Crystal, Space group, Case, Theory, Remark, Result
Zn7S3Se4, "Imm2, #44", "under biaxial strain of +1% in the (001) plane, other dimensions fixed", r²SCAN, -, mean distance to the nearest neighbour 2.394 Å; shortest distance from Se to its first shell of neighbours 2.442 Å; longest distance from Se to its first shell of neighbours 2.469 Å
Cs4Sn2Cl4IBr3, Amm2, -, AM05+SOC, -, electron effective mass 0.25 electron masses
TiZrCoSi2, "C2/m, #12", -, GGA-PBEsol, -, volume 14.6 Å³ per atom
CrTi2HfC2N2, "Cm, #8", "29% unlike-species pairs, Cm ordering", HSE, -, magnetic moment 0.32 μB per atom
C18H10Cl2O2Te2, "P2_1/c, #14", -, rVV10, -, lowest optical phonon at the zone centre (negative if imaginary) 16.85 cm⁻¹
MgZrHg, "P4/nmm, #129", -, rSCAN, -, density of states within about 0.2 eV of the Fermi level 0.560 states/eV per atom
TeSe3O8, Pm, "+2% uniaxial strain along [010], other dimensions held", r2SCAN+D3(BJ), -, mean distance to the nearest neighbour 1.721 Å; shortest distance from Se to its first shell of neighbours 1.627 Å; longest distance from Se to its first shell of neighbours 1.829 Å
Sn2PtSe6, C2/m, +2% biaxial strain in the (001) plane, HSE, -, theoretical band gap 0.92 eV
Ti6CrSb2, "Amm2, #38", uniaxial strain ε = +2% along [001], OFR2, -, density of states within about 0.2 eV of the Fermi level 1.030 states/eV per atom
Cs2ScBr5, "P4/mmm, #123", -, HSE, -, theoretical band gap 4.18 eV
CSe2, P-3m1, -, LAK, doubtful: it includes the strain energy of another functional's geometry, formation energy 1.67 eV per atom
KRhGeS4, Imma, -, MACE-MPA-0 (machine-learned potential), without LO-TO splitting, highest zone-center phonon 358 cm⁻¹